Computed values

We ran HSE06 hybrid DFT on BaCu₃O₅Sr (Amm2, no. 38) ((001) in-plane biaxial strain of -3%) and found that its cell volume per atom is 14.6 Å3/atom.
We ran DFT (PBEsol) on BaO₆RhSi (P312, no. 149) (remark: doubtful) and found that its elastic constant C44 is 34.55 GPa, its ν_VRH is 0.347, its polycrystalline P-wave velocity is 5.633 km s⁻¹, its isotropic aggregate VS is 2.725 km s⁻¹ and its Debye temperature from elastic wave velocities is 382.6 K.
When Cu₃Ti (Pm3̄m, no. 221) is calculated with HSE06 hybrid DFT, the electronic DOS in a window of about ±0.2 eV centered on the Fermi energy is 0.738 states/eV per atom, the spin polarization P close to the Fermi level is 42.27 % and the largest atomic spin magnetic moment is 1.420 Bohr magnetons.
We ran DFT (PBEsol) on CdS₄Se₂Zn₅ (P3m1, no. 156) (at p = 0.5 GPa) (remark: without LO-TO splitting) and found that its highest optical phonon frequency at Γ is 341 1/cm.
When ordered Sc₀.₅Al₀.₅N (C2/m, no. 12) is calculated with r2SCAN meta-GGA, the cell volume per atom is 11.6 Å3/atom.
We ran r2SCAN meta-GGA on ordered MgSe₀.₅Te₀.₅ (P3m1, no. 156) (applied [0001]–[11̄00] shear of +6.75%) and found that its ΔE vs. the undeformed cell is 5.510 meV per atom and its shear stress component is 0.860 GPa.
When CuNb₂ (I4/mcm, no. 140) is calculated with HSE06 hybrid DFT, the calculated band gap is 0.00 eV.
We ran DFT (PBEsol) on Cl₇RbSc₂ (Cmmm, no. 65) ((001)-plane biaxial strain: +3%, cell clamped out of plane) and found that its lowest optical-branch frequency at the BZ center (negative for an imaginary mode) is 36.47 1/cm, its one-third of the trace of the high-frequency dielectric tensor is 3.693 and its long-wavelength index of refraction (isotropic average) is 1.922.
We ran GW (G0W0 from HSE06) on B₂BaCdO₆Sr (Cm, no. 8) and found that its calculated band gap is 5.81 eV.
We ran DFT (PBEsol) on InSr₂ (I4/mmm, no. 139) and found that its enthalpy of formation is -0.32 eV/atom.
When ordered In₀.₆₂₅Al₀.₃₇₅Sb (R3m, no. 160) is calculated with DFT (PBEsol), the enthalpy of formation is -0.08 eV/atom.
When HgP₂ (C2/m, no. 12) is calculated with HISS, the calculated band gap is 0.00 eV.